Computed values

Within optB86b-vdW, a Cl atom occupying a Te lattice site (site 2 of 2) in Ta2MoSe4Te2 (space group P3m1) (1 out of 8) (remark: doubtful: the cells may differ in a second way, such as a distortion that only some of them made, so their differences needn't come from the stated change) is found to have a mean density of states in a window of roughly ±0.4 eV centred on E_F of 0.553 states/eV per atom.